Calculated properties

Calculations on hafnium-site silicon next to hafnium-site silicon in monoclinic hafnium oxide (charge -1, spin 1/2, about C1 symmetry, nucleus: Si with 4 O at 1.66 to 1.72 Å, part of the defect, 3.97 Å from the atom with the most spin) with hybrid DFT (HSE06) (remark: this charge is never the stable one) yield a Voronoi spin population of the atom of 0.002 electrons and a spin-up minus spin-down p occupation in the atom's PAW sphere of 0.001 electrons.